Crystal & Case & Theory & Remark & Result \\
\hline
interstitial oxygen near the interface between HfO$_2$ and Ge(001) & 0.5 Å into the Ge from interface 1, the upper (001) face of Ge against HfO2, bonded to 2 Ge at charge +2, bonded to 1 Ge + 1 Hf at charge -2 & TASK & one site in one model; a metastable level in HSE06; includes a wider rearrangement of the stack; not converged with the cell's size; the same calculation in HSE06 missed its lab check & trap energy E$_T$ − E$_V$ for the +2/+1 transition, referenced to the Ge valence band 0.46 eV \\
a Ge vacancy near the interface of GeO2 on Ge(001) & 0.9 Å into the Ge from interface 1, at a site bonded to 2 Ge + 2 O & TASK & one site in one model; a metastable level in HSE06; includes a wider rearrangement of the stack; the carrier is trapped on other atoms nearby; not converged with the cell's size; the same calculation in HSE06 missed its lab check & trap energy E$_T$ − E$_V$ for the -1/-2 transition, referenced to the Ge valence band 0.24 eV \\